{"compound": "CoNiCuIn", "space_group": "Pmmm, #47", "method": "DFT (PBEsol)", "remark": "doubtful: the cell and its end members may not have kept one structure", "excess enthalpy over a mechanical mixture of P4/mmm Ni2CuIn and P4/mmm Co2CuIn [meV atom⁻¹]": 20.32}